reaction cyclo[CH(SiCl2)CHCHCHCH]* → cyclo[CH(SiCl)CHCHCHCH]* + Cl* on Si-terminated TiSi(210) (axes b < c < a); harmonic transition-state theory on rev-vdW-DF2 (remark: this method missed its lab check on barriers); log10 of the forward rate constant in s⁻¹ at 200 °C: 11.8; log10 of the forward rate constant in s⁻¹ at 300 °C: 12.0; log10 of the forward rate constant in s⁻¹ at 400 °C: 12.1; log10 of the reverse rate constant in s⁻¹ at 300 °C, per site at unit coverages: 11.1
the reaction CuI* + Si(CH3)3* → Cu* + SiI(CH3)3* on Cu(111); harmonic transition-state theory on r2SCAN+rVV10//rev-vdW-DF2 (remark: the same calculation in rev-vdW-DF2 missed its lab check on barriers; close to its periodic image, so may depend on the cell's size; the saddle is only one stage's, and another may be higher; DFT didn't follow the whole path); log10 of the site-normalized forward rate constant in s⁻¹ at unit coverages, 200 °C: -5.1; log10 of the site-normalized forward rate constant in s⁻¹ at unit coverages, 300 °C: -2.0; log10 of the site-normalized forward rate constant in s⁻¹ at unit coverages, 400 °C: 0.2; log10 of the reverse rate constant in s⁻¹ at 300 °C, per site at unit coverages: 6.8
the reaction CH2NH2* → CH2* + NH2* on Ir(111); harmonic transition-state theory on rev-vdW-DF2 (remark: this method missed its lab check on barriers); log10 of the forward rate constant in s⁻¹ at 200 °C: -4.6; log10 of the forward rate constant in s⁻¹ at 300 °C: -1.3; log10 of the forward rate constant in s⁻¹ at 400 °C: 1.0; log10 of the reverse rate constant in s⁻¹ at 300 °C, per site at unit coverages: 0.3
Cl-precovered Rh(111) (7.0 × 10¹⁴ Cl cm⁻²): H2* → 2 H*, lateral cell area: 1.01 nm²; harmonic transition-state theory on rev-vdW-DF2 (remark: this method missed its lab check on clean surfaces' barriers); log10 of the forward rate constant in s⁻¹ at 200 °C: 8.9; log10 of the forward rate constant in s⁻¹ at 300 °C: 9.1; log10 of the forward rate constant in s⁻¹ at 400 °C: 9.3; log10 of the reverse rate constant in s⁻¹ at 300 °C, per site at unit coverages: 8.5; log10 of the reactive sticking probability at 300 °C, assuming no blocking by the layer: -2.8
SiCl2F(ads) → SiCl2(ads) + F(ads) on Si-terminated tetragonal WSi2(112); harmonic transition-state theory on RPBE//rev-vdW-DF2; log10 of the forward rate constant in s⁻¹ at 200 °C: 1.7; log10 of the forward rate constant in s⁻¹ at 300 °C: 3.6; log10 of the forward rate constant in s⁻¹ at 400 °C: 4.9; log10 of the reverse rate constant in s⁻¹ at 300 °C, per site at unit coverages: 3.0
reaction Mo(Cp)* → Mo* + (Cp)* on Mo(110) precovered with 10.7 O per nm², lateral cell area: 1.12 nm²; harmonic transition-state theory on RPBE//rev-vdW-DF2 (remark: the layer has a lower arrangement that the search missed; the saddle has no imaginary mode on a rigid slab; the layer rearranges into a higher form than its reference, and a lower one may exist; DFT didn't follow the whole path); log10 of the forward rate constant in s⁻¹ at 200 °C: -24.4; log10 of the forward rate constant in s⁻¹ at 300 °C: -18.0; log10 of the forward rate constant in s⁻¹ at 400 °C: -13.6
reaction RuO4* → RuO3* + O* on Al-terminated RuAl(100) precovered with 2.8 CH3 per nm², lateral cell area: 1.07 nm²; harmonic transition-state theory on r2SCAN+rVV10//rev-vdW-DF2 (remark: the same calculation in rev-vdW-DF2 missed its lab check on clean surfaces' barriers; the surface itself rearranges; the barrier may be too high, as the path starts above the reactants' lowest state; may be too fast, as any rise to the separated fragments isn't counted); log10 of the forward rate constant in s⁻¹ at 200 °C: 2.2; log10 of the forward rate constant in s⁻¹ at 300 °C: 4.2; log10 of the forward rate constant in s⁻¹ at 400 °C: 5.6
hydrogen transfer from adsorbed CH3OH to the N-terminated ε-TaN(10-11) surface to form adsorbed CH2OH; harmonic transition-state theory on optB88-vdW//rev-vdW-DF2 (remark: the same calculation in rev-vdW-DF2 missed its lab check on barriers); log10 of the forward rate constant in s⁻¹ at 200 °C: 3.9; log10 of the forward rate constant in s⁻¹ at 300 °C: 5.3; log10 of the forward rate constant in s⁻¹ at 400 °C: 6.3; log10 of the reverse rate constant in s⁻¹ at 300 °C, per site at unit coverages: 0.1; log10 of the reaction probability per gas-surface collision at 300 °C: 0.0
reaction Mo(NH)* → Mo* + NH* on Mo/N-terminated β-Mo2N(001); harmonic transition-state theory on r2SCAN+rVV10//rev-vdW-DF2 (remark: the same calculation in rev-vdW-DF2 missed its lab check on barriers; the program warned about an electronic state; the saddle has no imaginary mode on a rigid slab; the barrier may be too low, as DFT didn't follow the whole path); log10 of the forward rate constant in s⁻¹ at 200 °C: 2.9; log10 of the forward rate constant in s⁻¹ at 300 °C: 4.5; log10 of the forward rate constant in s⁻¹ at 400 °C: 5.6
the reaction Al(CH2CHCH2)(C2H5)2* → Al(C2H5)2* + CH2CHCH2* on Al/Ir-terminated IrAl(110); harmonic transition-state theory on r2SCAN+rVV10//rev-vdW-DF2 (remark: the same calculation in rev-vdW-DF2 missed its lab check on barriers); log10 of the forward rate constant in s⁻¹ at 200 °C: 9.2; log10 of the forward rate constant in s⁻¹ at 300 °C: 9.9; log10 of the forward rate constant in s⁻¹ at 400 °C: 10.5; log10 of the reverse rate constant in s⁻¹ at 300 °C, per site at unit coverages: 5.2; log10 of the reaction probability per gas-surface collision at 300 °C: 0.0
reaction HCOOH* → HCO* + OH* on Ru(0001) precovered with 1.3 PhEt per nm², 1.59 nm² cell, PhEt: ethylbenzene; harmonic transition-state theory on optB88-vdW//rev-vdW-DF2 (remark: the same calculation in rev-vdW-DF2 missed its lab check on clean surfaces' barriers); log10 of the forward rate constant in s⁻¹ at 200 °C: 10.4; log10 of the forward rate constant in s⁻¹ at 300 °C: 10.7; log10 of the forward rate constant in s⁻¹ at 400 °C: 10.9
H atom transfer from adsorbed CH3OH to the Si-terminated NiSi2(111) surface, leaving CH3O*; harmonic transition-state theory on r2SCAN+rVV10//rev-vdW-DF2 (remark: the same calculation in rev-vdW-DF2 missed its lab check on barriers); log10 of the forward rate constant in s⁻¹ at 200 °C: 9.4; log10 of the forward rate constant in s⁻¹ at 300 °C: 10.0; log10 of the forward rate constant in s⁻¹ at 400 °C: 10.4; log10 of the reverse rate constant in s⁻¹ at 300 °C, per site at unit coverages: -1.7; log10 of the reaction probability per gas-surface collision at 300 °C: -1.3
the reaction cyclo[CCHCHCHCHCH]* → cyclo[CCCHCHCHCH]* + H* on Al-terminated Al3Ti(110); harmonic transition-state theory on RPBE//rev-vdW-DF2; log10 of the forward rate constant in s⁻¹ at 200 °C: 2.0; log10 of the forward rate constant in s⁻¹ at 300 °C: 3.9; log10 of the forward rate constant in s⁻¹ at 400 °C: 5.2; log10 of the reverse rate constant in s⁻¹ at 300 °C, per site at unit coverages: 9.8
the reaction SiCl2I* → SiClI* + Cl* on Ru/Si-terminated CsCl-type RuSi(110); harmonic transition-state theory on RPBE//rev-vdW-DF2 (remark: the saddle has no imaginary mode on a rigid slab); log10 of the forward rate constant in s⁻¹ at 200 °C: 3.2; log10 of the forward rate constant in s⁻¹ at 300 °C: 4.9; log10 of the forward rate constant in s⁻¹ at 400 °C: 6.2; log10 of the reverse rate constant in s⁻¹ at 300 °C, per site at unit coverages: 10.2
reaction Al(C2H5)(Cp)* → Al(Cp)* + C2H5* on Al-terminated Al3Ta(110); harmonic transition-state theory on optB88-vdW//rev-vdW-DF2 (remark: the same calculation in rev-vdW-DF2 missed its lab check on barriers; no saddle was found on the path); log10 of the forward rate constant in s⁻¹ at 200 °C: 10.6; log10 of the forward rate constant in s⁻¹ at 300 °C: 11.0; log10 of the forward rate constant in s⁻¹ at 400 °C: 11.4; log10 of the reverse rate constant in s⁻¹ at 300 °C, per site at unit coverages: 11.5
elementary step *SiI2N(C(CH3)(NCH(CH3)2))(CH(CH3)2) → *SiI2 + *iPr-amd on the Si termination of CoSi2(111), iPr-amd: N,N'-diisopropylacetamidinate; harmonic transition-state theory on RPBE//rev-vdW-DF2; log10 of the forward rate constant in s⁻¹ at 200 °C: 2.5; log10 of the forward rate constant in s⁻¹ at 300 °C: 4.3; log10 of the forward rate constant in s⁻¹ at 400 °C: 5.6; log10 of the reverse rate constant in s⁻¹ at 300 °C, per site at unit coverages: 2.0
the reaction Al(CH3CH(CH2)CH3)2I* → Al(CH3CH(CH2)CH3)2* + I* on Al/Sc-terminated Al3Sc(111); harmonic transition-state theory on RPBE//rev-vdW-DF2 (remark: an adsorbate has partly split); log10 of the forward rate constant in s⁻¹ at 200 °C: 11.7; log10 of the forward rate constant in s⁻¹ at 300 °C: 11.8; log10 of the forward rate constant in s⁻¹ at 400 °C: 11.8
the reaction SiClCH3* → SiCH3* + Cl* on Co/Si-terminated CoSi(100); harmonic transition-state theory on r2SCAN+rVV10//rev-vdW-DF2 (remark: the same calculation in rev-vdW-DF2 missed its lab check on barriers; the slab's lower magnetic state isn't used); log10 of the forward rate constant in s⁻¹ at 200 °C: 10.8; log10 of the forward rate constant in s⁻¹ at 300 °C: 11.1; log10 of the forward rate constant in s⁻¹ at 400 °C: 11.4; log10 of the reverse rate constant in s⁻¹ at 300 °C, per site at unit coverages: 11.5
reaction cyclo[CH2CH2CH2CHCH2CH2CHCH]* → cod* + H* on Si-terminated IrSi(011) (axes b < a < c), cod: 1,5-cyclooctadiene; harmonic transition-state theory on optB88-vdW//rev-vdW-DF2 (remark: the same calculation in rev-vdW-DF2 missed its lab check on barriers); log10 of the forward rate constant in s⁻¹ at 200 °C: 1.3; log10 of the forward rate constant in s⁻¹ at 300 °C: 3.3; log10 of the forward rate constant in s⁻¹ at 400 °C: 4.8; log10 of the reverse rate constant in s⁻¹ at 300 °C, per site at unit coverages: 8.2
elementary step H2O* + I* ⟶ HI* + OH* on Al-terminated γ-phase TiAl(110); harmonic transition-state theory on RPBE//rev-vdW-DF2 (remark: a lower minimum lies just before the saddle); log10 of the site-normalized forward rate constant in s⁻¹ at unit coverages, 200 °C: 5.3; log10 of the site-normalized forward rate constant in s⁻¹ at unit coverages, 300 °C: 6.4; log10 of the site-normalized forward rate constant in s⁻¹ at unit coverages, 400 °C: 7.1
hydrogen transfer from adsorbed HCO to the Si-terminated (10-11) surface of hexagonal MoSi2 to form adsorbed CO; harmonic transition-state theory on r2SCAN+rVV10//rev-vdW-DF2 (remark: the same calculation in rev-vdW-DF2 missed its lab check on barriers; the saddle has no imaginary mode on a rigid slab; a much lower path may exist; the saddle is mainly another motion than the bond's breaking); log10 of the forward rate constant in s⁻¹ at 200 °C: 0.2; log10 of the forward rate constant in s⁻¹ at 300 °C: 2.6; log10 of the forward rate constant in s⁻¹ at 400 °C: 4.3; log10 of the reverse rate constant in s⁻¹ at 300 °C, per site at unit coverages: 0.0
CH2CH* → CH2C* + H* on the Si/Ti-terminated C54-TiSi2(131) surface (lattice parameters a < b < c); harmonic transition-state theory on RPBE//rev-vdW-DF2; log10 of the forward rate constant in s⁻¹ at 200 °C: 6.0; log10 of the forward rate constant in s⁻¹ at 300 °C: 7.3; log10 of the forward rate constant in s⁻¹ at 400 °C: 8.2; log10 of the reverse rate constant in s⁻¹ at 300 °C, per site at unit coverages: 8.9
reaction Ni(CH2CHCH2)(Cp)* → Ni(CH2CCH2)(Cp)* + H* on Ni-terminated δ-Ni2Si(100) (axes b < a < c); harmonic transition-state theory on RPBE//rev-vdW-DF2 (remark: the barrier may be too low, as DFT didn't follow the whole path; DFT didn't follow the whole path); log10 of the forward rate constant in s⁻¹ at 200 °C: -2.9; log10 of the forward rate constant in s⁻¹ at 300 °C: -0.1; log10 of the forward rate constant in s⁻¹ at 400 °C: 1.9; log10 of the reverse rate constant in s⁻¹ at 300 °C, per site at unit coverages: 2.4; log10 of the reaction probability per gas-surface collision at 300 °C: -7.6